Simulation summary

Rh (space group Fm-3m), F on Rh's site | LAK + defect scattering theory | residual resistivity per atomic percent in the dilute limit: 3.69 μΩ cm per at.%
TaSi$_{2}$ (space group P6$_{2}$22, no. 180), off-center substitutional O at the Si site | LAK + defect scattering theory (remark: not checked against measurements; another form has nearly the same energy) | average residual resistivity per at.% over crystal directions, dilute limit: 49.5 μΩ cm per at.%
NiSi$_{2}$ (space group Fm$\bar{3}$m, no. 225), off-center substitutional O at the Ni site | r2SCAN + defect scattering theory (remark: not checked against measurements; the real crystal may never be dilute in its defects) | residual resistivity per atomic percent in the dilute limit: 35.2 μΩ cm per at.%
Al (space group Fm$\bar{3}$m, no. 225), point defect Ir$_{Al}$ | RPBE + defect scattering theory | residual resistivity per atomic percent in the dilute limit: 4.43 μΩ cm per at.%